DFT results

[PET-OMat-S (machine-learned potential)] Ta₃AgAu₂Zn₆ [Cmmm] (remark: without LO-TO splitting): highest Γ-point phonon frequency = 188 cm-1
[HSE06+D3] C8H10 [Pbca], -4.5% biaxial strain in the (100) plane (remark: without LO-TO splitting): highest Γ-point phonon frequency = 3437 cm-1
[HSE06+D3(BJ)] C4H8N2OS [P21/c] (remark: without LO-TO splitting): highest Γ-point phonon frequency = 3559 cm-1
[PBEsol] HfTiAsB [P6₃mc] (remark: without LO-TO splitting): highest Γ-point phonon frequency = 569 cm-1